Computed values

Ti2AuAl2 [#127] by r2SCAN meta-GGA => mean Bader basin volume V_Bader of Ti 12.4 Å³, mean Bader basin volume V_Bader of Au 31.5 Å³, mean Bader basin volume V_Bader of Al 12.4 Å³
Sc4Ir2ZnGa [#166] by r2SCAN meta-GGA => volume per atom 17 Å³/atom
C22H36N2O8S2 [#2] by r²SCAN+rVV10 => volume per atom 9 Å³/atom
Sc2MnNi9 [#123] by r2SCAN meta-GGA => mean Bader basin volume V_Bader of Sc 9.2 Å³, mean Bader basin volume V_Bader of Mn 10.2 Å³, mean Bader basin volume V_Bader of Ni 12.8 Å³
YbV4O8 [#14] by r²SCAN+U => ω_p 0.16 eV, RMS Fermi velocity 0.24 ×10⁵ m/s, resistivity–mean free path product (ρλ) 560 ×10⁻¹⁶ Ω m², minimum unscreened plasma frequency 0.15 eV, highest plasma frequency ω_p in any direction 0.17 eV, ρλ product along the best axis 553 ×10⁻¹⁶ Ω m²
C2H8ClN5O [#2] by r²SCAN+rVV10 => bulk modulus B_0 19 GPa
GaSeF [#58] by r²SCAN+rVV10 => electron m* (∥ c) 0.20 m_e, effective electron mass in the b direction 0.36 m_e, electron effective mass m_e* along the a direction 0.37 m_e
Sc5MgAu4 [P4/mmm] by r2SCAN meta-GGA => reflectivity (450 nm) 33 %, reflectivity (550 nm) 41 %, reflectivity (633 nm) 50 %, reflectivity (650 nm) 52 %
C8H8Cl2CuNO2 [P-1] by r²SCAN+rVV10 shifted to the HSE06 gap => optical absorption edge at 1 μm⁻¹ (direct transitions only) 3.00 eV, calculated onset energy in excess of the band gap E_g 0.26 eV, optical absorption edge at 10 μm⁻¹ (direct transitions only) 3.18 eV, linear absorption coefficient (direct transitions, 589 nm) 0.00 per μm, ideal solar cell efficiency for a 0.5 μm thick absorber with direct absorption only 5.9 %
Y2PtSi2 [#12] by r2SCAN meta-GGA => total magnetic moment per atom 0.1 μB/atom
C9H13NO6S [#4] by r²SCAN+rVV10 => effective electron mass in the b direction 9.5 m_e, electron effective mass at 4° from the normal to the bc plane 26 m_e
ZrCuP [#139] by r2SCAN meta-GGA (remark: metallic, and in good metals electrons carry most of the heat) => bulk-to-shear modulus ratio 2.03, longitudinal sound velocity v_L 6.05 km s⁻¹, shear wave velocity 3.30 km s⁻¹, average sound speed v_avg 3.68 km s⁻¹, Debye temperature 443 K, lower limit of lattice thermal conductivity 1.2 W m-1 K-1